Crystal	System	Theory	Strain energy [meV per atom]	Axial stress under uniaxial loading (tensile positive) [GPa]
B20 RuSi	uniaxial [110] strain of -0.5%	SOGGA11	0.290	-1.224